Computed values

Calculations on an ordered monolayer of the phosphonic acid C18H39O3P (R-PO(OH)2 → RPO3* + H2, R = octadecyl) on pristine Cu(100) (3.94 molecules per nm², 1 per cell) with rev-vdW-DF2 (remark: this kind of calculation missed its lab check; such tilts were far too large) yield a chain tilt with respect to the substrate normal of 44 deg.
Calculations on AlCl3 adsorbed on α-cristobalite SiO2(101) with 4.9 NH2 per nm² (coverage 0.61 per nm², intact) with RPBE-D3//r2SCAN+rVV10 (remark: not checked against measurements; the surface is metastable, as it has a lower form) yield an adsorption energy E_ads, with ½ E(Al2Cl6) as the adsorbate reference of -1.58 eV.